formula; space group; case; theory; result
D022 Al3Nb(100) slab; -; 3.8 Å slab; PET-OMAD-S (machine-learned potential); γ_surf 2.02 J/m^2
CrTaO4; I41md; -; r2SCAN+rVV10; net magnetization 0.50 Bohr magnetons per atom
ordered Cd0.5Hg0.5Te; R3m, No. 160; -; rev-vdW-DF2; computed energy gap between occupied and unoccupied states 0.000 eV
YCo2Au2As2; Pm; -; PBEsol; enthalpy of formation -0.35 eV per atom